First-principles data

compound; space group; case; method; remark; result
bare β-Si3N4(0001); -; "C atom (bonded to H and 2 C; one of 4 alike) of intact adsorbed ZrCp(NMe2)3, coverage 0.67 per nm²"; PBEsol ΔSCF on r²SCAN+rVV10 geometries; "not checked against measurements; the surface is metastable, as it has a lower form; partly dissociated, with a bond stretched by over 18%"; C 1s ΔBE relative to C bonded to H, 2 C and Zr in gaseous CpZr(NMe2)3 -0.78 eV
ZnO(10-10) (wurtzite), hydroxylated, with 3.0 terminal OH/nm², 3.0 bridging OH/nm² and 3.0 H2O/nm²; -; "C atom (in C9H21O3Ti; bonded to 3 H and C; one of 6 alike) of the adsorbed product of the step O-H* + Ti(OiPr)4 → O-Ti(OiPr)3* + iPrOH, adsorbed at a surface density of 0.75 × 10¹⁴ per cm²"; PBEsol ΔSCF on r²SCAN+rVV10 geometries; "not checked against measurements; the product may have lower forms"; core-level C 1s binding-energy shift (relative to C bonded to 3 H and C in gaseous Ti(OiPr)4) -0.64 eV
Hf_Si near the HfO2/Si(001) interface; -; 8.1 Å into the Si from interface 2, the lower (001) face of Si against HfO2, at a site bonded to 4 Si; DFT-r2SCAN; "one site in one model; shallow levels aren't counted"; Fermi-level-independent charge state within the band gap of Si 0.00 e
shorted MIM capacitor with a wurtzite Al0.67Sc0.33N(0001) dielectric and Mo(110) electrodes; -; 8 cation planes thick, ordered alloy with zigzag chains of the rarer cation, bcc Mo strained to fit the film, abrupt single-domain model, with 1/3 N added for each outermost cation at its top interface, polarized toward the top interface, planes counted from the interface that the polarization points away from; r²SCAN+rVV10; not checked against measurements; "out-of-plane component of the cation–anion relative polar displacement for cation layer 1 0.55 Å; out-of-plane component of the cation–anion relative polar displacement for cation layer 2 0.52 Å; out-of-plane component of the cation–anion relative polar displacement for cation layer 3 0.52 Å; out-of-plane component of the cation–anion relative polar displacement for cation layer 4 0.52 Å; out-of-plane component of the cation–anion relative polar displacement for cation layer 5 0.52 Å; out-of-plane component of the cation–anion relative polar displacement for cation layer 6 0.52 Å"
hydroxylated bixbyite Y2O3(111), with 3.1 bridging OH per nm²; -; "surface O atom (bonded to H and 3 Y; 0.6 Å below the adsorbate-free surface's top heavy atom) beside reacted HCOOH (split into CHO2 (on Y) and H (on O)), coverage 0.52 per nm²"; r²SCAN+rVV10; other products may be lower; "internuclear distance of the oxygen-hydrogen bond 0.96 Å; shortest O-Y bond distance 2.35 Å; max. O-Y bond distance 2.48 Å"
ZrSiO4; I41/amd; Al on Si's site next to Al on Si's site, charge -1, spin 1/2, about Cs symmetry, nucleus: O with 1 Al at 1.73 Å and 2 Zr at 2.05 to 2.20 Å, 2.78 Å from the atom with the most spin, mean of 2 alike; DD-PBE0 on HSE06 geometries; "this charge is never the stable one; the sign means little, as η is near 1"; ¹⁷O CQ 0.78 MHz
initially unpassivated copper (100) surface with fluorine adsorbed to an areal density of 11.8 atoms/nm²; -; reaction 1/2 F2(g) → F(surface), 1.01 nm² supercell; RPBE//r²SCAN+rVV10; "r2SCAN+rVV10 missed its lab check; a rebuilt layer, which a real surface needn't reach"; "average ΔE of reaction over the coverage range from zero to the present coverage -2.39 eV; interval-averaged reaction energy (coverage from 7.9/nm² to the current coverage) -2.03 eV"
Ge(111), with one H on each top Ge atom; -; etch step Br2(g) → Br (on a further Ge) + Br (on a further Ge), with the surface's Ge-Ge and Ge-Ge parted, and Ge-H formed (the first reaction of Br2 near the Ge-Ge back bond of (*Ge)GeBr3), 1.25 nm² cell; r²SCAN+rVV10; -; "TS bond distance of the Br–Br bond cleaved in the reaction 2.70 Å; lower limit of the transition-state imaginary vibrational frequency 318 1/cm"
free-standing GeO2 in the rutile structure (P42/mnm, (110) slab, thickness = 6 cation layers); -; 2×1 lateral cell (36 Å²), no adsorbates, 1 substitutional Hf at Ge sites, dopants in cation layer 1 from the surface; LDA on r²SCAN+rVV10 geometries; not checked against measurements; "solution energy (taking up monoclinic HfO2 and giving off rutile GeO2) 1.221 eV per Hf; Δ(E_vac,near − E_vac,far) on doping (faces near to and far from the dopants) -0.21 eV"
C3H4N2 binding to [Fe(C3H4N2)(H2O)5]²⁺ in water (giving [Fe(C3H4N2)2(H2O)4]²⁺ + H2O); -; ligand, in any protonation state: imidazole; LC-ωPBE-D3(BJ)/SMD//B3LYP-D4 with no outer waters; "the same calculation in ωB97M-V/SMD missed its lab check; the method's mean absolute error on like measurements is 10.4 log units"; decadic logarithm of the complexation constant at 25 °C 3.6
adsorbed SiCl2F2 on Ni–Si-terminated NiSi(010) (lattice constants ordered b < a < c); -; -; rev-vdW-DF2; this method missed its lab check on binding energies; "harmonic free energy of adsorption at 10 Pa and 200 °C 0.88 eV; harmonic free energy of adsorption at 10 Pa and 300 °C 1.12 eV; harmonic free energy of adsorption at 10 Pa and 400 °C 1.35 eV"
short-circuited HfN(111)/Al0.75Y0.25N(0001)/HfN(111) capacitor with a wurtzite film and Hf-terminated electrodes; -; 8-cation-plane alloy slab with ordered zigzag chains of the minor cation, HfN in the NaCl structure epitaxially strained to the slab, atomically abrupt contacts, no domain walls; r²SCAN+rVV10; the same calculation in HSE06 missed its lab check; "electron injection barrier at the electrode from which the polarization points away 0.62 eV; electron Schottky barrier height with polarization pointing toward the interface 1.12 eV; hole barrier height for polarization directed away from the interface 2.68 eV; hole barrier Φh at the interface with positive bound polarization charge 2.18 eV"
free h-BN monolayer in vacuum; -; recoil ejection of B from the surface, PKA: outermost B, 3 B-N bonds to the surface, recoil energy 21.0 eV at polar angle 25° from the outward normal, random unblocked azimuth, 4.06 nm² cell, 0 K, single MD trajectory; r²SCAN molecular dynamics; -; "atomic-sphere magnetic moment of the B at t = 3.34 fs 0.00 Bohr magnetons; atomic-sphere magnetic moment of the B at t = 6.62 fs 0.35 Bohr magnetons; atomic-sphere magnetic moment of the B at t = 10.61 fs 0.24 Bohr magnetons; atomic-sphere magnetic moment of the B at t = 15.41 fs 0.02 Bohr magnetons; atomic-sphere magnetic moment of the B at t = 20.91 fs 0.03 Bohr magnetons; atomic-sphere magnetic moment of the B at t = 28.61 fs 0.10 Bohr magnetons"
CuAu-type InGaAs2; -; Zn substituting for Ga adjacent to a missing As atom, In and Ga in alternate (001) planes (the real alloy is mostly random), charge 0, atom: In with 3 As at 2.69 to 2.75 Å and 1 In at 3.03 Å, 2.1 Å from the defect; HSE06 ΔSCF on r²SCAN geometries; "such values missed their lab check, which had only other elements; one k-point can split like atoms by about 0.3 eV"; In 3d core-level shift relative to the perfect crystal 0.00 eV
cubic Nb; No. 229; beryllium impurity atoms dissolved; PBEsol on r²SCAN geometries; the same calculation in r2SCAN missed its lab check on differences between solutes; equilibrium Ea for diffusion via vacancies, from the ground-state site 3.40 eV
reaction Cu(CH3N(CH3)CH2C(CH3)O)(dmap)* → Cu(dmap)* + CH3N(CH3)CH2C(CH3)O* on Al/Cu-terminated θ-CuAl2(101); -; dmap: 1-dimethylamino-2-propoxide; harmonic transition-state theory on rev-vdW-DF2; this method missed its lab check on barriers; base-10 logarithm of the per-site reverse rate constant in s⁻¹ at 300 °C and unit coverages -2.0
copper adatom on iron (100); -; -; transition-state theory on r²SCAN+rVV10 with RPBE's prefactor; this method missed its lab check on barriers; "single-path hopping rate in the most favourable direction at 25 °C 29 s⁻¹; single-path hopping rate in the most favourable direction at 100 °C 4700 s⁻¹; single-path hopping rate in the most favourable direction at 250 °C 1.5e+06 s⁻¹; single-path hopping rate in the most favourable direction at 400 °C 3.8e+07 s⁻¹"
MgO; Fm-3m; N on O's site next to N on O's site, charge +3, C2v symmetry, local vibrational mode: the 2nd highest of 2, an asymmetric Mg-N-Mg stretch; HSE06 at r²SCAN's lattice; its lab check passed, but had no case like this; ω_harm 768 1/cm
α-cristobalite SiO2(101) with 4.9 single silanols per nm²; -; "reaction O-Y(MeCp)2* + H2O → O-Y(MeCp)(OH)* + MeCpH (co-reactant's ligand exchange; following O-H* + Y(MeCp)3 → O-Y(MeCp)2* + MeCpH; the grafted Y is bonded to one O and one OH of the surface), 1.63 nm² cell"; RPBE//r²SCAN+rVV10; r2SCAN+rVV10 missed its lab check on barriers; "barrier height ΔE‡ referenced to the adsorbed reactant state 0.87 eV; ETS relative to the separated reactants 0.10 eV; reverse barrier from the adsorbed products 0.36 eV"
a-InGaZnO (In:Ga:Zn = 1:4:1); -; O atom (bonded to 2 Ga and 1 Zn at 1.85 to 1.94 Å), sample 8, generated by quenching, no defect introduced; DFT-r2SCAN; "such values missed their lab check; a learned potential made the glass"; "C_Q(¹⁷O) 4.60 MHz; asymmetry parameter of the nuclear quadrupole interaction 0.31"
non-defective O atom near the SiO2/Si(110) interface; -; 0.7 Å into the amorphous SiO2 from interface 1, total charge +1, reaction: H in a bond of the channel → H on the interface's O; DFT-r2SCAN; "one path at one site in one model; the reactants have a lower arrangement; not checked against measurements"; "forward energy barrier 1.35 eV; energy change of the reaction (products minus reactants) 0.02 eV"
monoclinic ZrO2; P21/c; C on O's site next to Sr on Zr's site, charge -1, spin 1/2, on the O site with 3 Zr at a mean 2.09 Å, about C1 symmetry, nucleus: O with 3 Zr at 2.04 to 2.16 Å, 2.73 Å from the atom with the most spin; r²SCAN on HSE06 geometries; -; spin-up minus spin-down electron count in the atom's Voronoi cell 0.033 electrons
zinc-blende InP; No. 216; Cu substituting for In, total magnetic moment 2 μB for q = 0 and 1 μB for q = -1; DD-r²SCAN + one-dimensional multiphonon theory with HSE06 coupling; "from an extrapolated curve; such values missed their lab check badly, and real capture can be far faster"; hole-capture cross section of the -1 charge state at 300 K, direct multiphonon process 1.8e-15 cm²
cubic WN; No. 221; C bound to the N vacancy, C coordinated by 4 W, vacancy formation energy included, referenced to diamond and elemental N; DFT-r2SCAN; not checked against measurements; solution energy E_sol excluding zero-point energy 2.14 eV